AgMgSn<sub>2</sub> (P4/mmm, #123); DFT (r2SCAN); optical absorption per unit volume of a small spherical particle in water between 400 and 700 nm 9.8 μm²/μm³; optical absorption per unit volume of a small spherical particle in water between 700 and 1350 nm 2.9 μm²/μm³
C<sub>2</sub>GaMn<sub>2</sub>Ti (P6<sub>3</sub>/mmc, #194); DFT (r2SCAN); optical absorption per unit volume of a small spherical particle in water between 400 and 700 nm 11 μm²/μm³; optical absorption per unit volume of a small spherical particle in water between 700 and 1350 nm 4.0 μm²/μm³
La3Pd2Zn2Si4 (Immm); DFT (r2SCAN); optical absorption per unit volume of a small spherical particle in water between 400 and 700 nm 14 μm²/μm³; optical absorption per unit volume of a small spherical particle in water between 700 and 1350 nm 6.6 μm²/μm³
AgAu<sub>2</sub>Y<sub>4</sub> (R-3m, #166); DFT (r2SCAN); optical absorption per unit volume of a small spherical particle in water between 400 and 700 nm 33 μm²/μm³; optical absorption per unit volume of a small spherical particle in water between 700 and 1350 nm 6.8 μm²/μm³
GaRh<sub>6</sub>Sc<sub>5</sub> (Immm, #71); DFT (r2SCAN); optical absorption per unit volume of a small spherical particle in water between 400 and 700 nm 20 μm²/μm³; optical absorption per unit volume of a small spherical particle in water between 700 and 1350 nm 5.4 μm²/μm³
Al<sub>4</sub>AuRhY<sub>2</sub> (Amm2, #38); DFT (r2SCAN); optical absorption per unit volume of a small spherical particle in water between 400 and 700 nm 17 μm²/μm³; optical absorption per unit volume of a small spherical particle in water between 700 and 1350 nm 5.2 μm²/μm³
SiTe<sub>2</sub>Zr<sub>4</sub> (I4/mcm, #140); DFT (r2SCAN); optical absorption per unit volume of a small spherical particle in water between 400 and 700 nm 16 μm²/μm³; optical absorption per unit volume of a small spherical particle in water between 700 and 1350 nm 4.9 μm²/μm³
NbPt<sub>4</sub>Zr (C2/m, #12); DFT (r2SCAN); optical absorption per unit volume of a small spherical particle in water between 400 and 700 nm 6.4 μm²/μm³; optical absorption per unit volume of a small spherical particle in water between 700 and 1350 nm 4.8 μm²/μm³
Au13Zn3 (P4mm); DFT (r2SCAN); optical absorption per unit volume of a small spherical particle in water between 400 and 700 nm 27 μm²/μm³; optical absorption per unit volume of a small spherical particle in water between 700 and 1350 nm 1.3 μm²/μm³
BiSc<sub>4</sub>Se<sub>2</sub> (Cmcm, #63); DFT (r2SCAN); optical absorption per unit volume of a small spherical particle in water between 400 and 700 nm 21 μm²/μm³; optical absorption per unit volume of a small spherical particle in water between 700 and 1350 nm 8.2 μm²/μm³
As<sub>2</sub>S<sub>3</sub>Sc<sub>6</sub>Se (C2/m, #12); DFT (r2SCAN); optical absorption per unit volume of a small spherical particle in water between 400 and 700 nm 17 μm²/μm³; optical absorption per unit volume of a small spherical particle in water between 700 and 1350 nm 20 μm²/μm³
Ni<sub>2</sub>Pt<sub>3</sub>Zn (P4/mmm, #123); DFT (r2SCAN); optical absorption per unit volume of a small spherical particle in water between 400 and 700 nm 14 μm²/μm³; optical absorption per unit volume of a small spherical particle in water between 700 and 1350 nm 4.0 μm²/μm³